Simulation summary

formula; symmetry; functional; remark; result; experiment
Pd3Au3Te8; R-3m; r2SCAN+rVV10; -; "Te 5p electron count per atom (filled states) 4.2; mean energy of the filled tellurium 5p states measured from the Fermi level -3.54 eV"; -
GeS; Imm2; r2SCAN+rVV10; elastically unstable; volumetric mass density 3.64 g/cm3; GeS (amorphous): density 3.31 g/cm³ (red-brown form, specific gravity)